Computed values

Formula	Symmetry	Functional	VB1–VB2 splitting [eV]
Al2Ge2O7	C2/c	DFT-r2SCAN	0.00
CsCaInS3	Cmcm	r²SCAN+rVV10	0.00
BaSr2WO6	P21/c	DFT-r2SCAN	0.00
ilmenite LiNbO3	-	DFT-r2SCAN	0.10
YInCl4	C2/c	r²SCAN+rVV10	0.50
Ba2RhNbO6	Fm-3m	DFT-r2SCAN	0.00
In2GeI8	C2/m	r²SCAN+rVV10	0.30
Ca2LaAgTe4	P2/m	r²SCAN+rVV10	0.14
C30H44N2O4	P-1	r²SCAN+rVV10	0.61
Li2CeAs2	P-3m1	DFT-r2SCAN	0.00
C12H14N4S2	P-1	r²SCAN+rVV10	0.40
RbKAgP	P21/m	r²SCAN+rVV10	0.16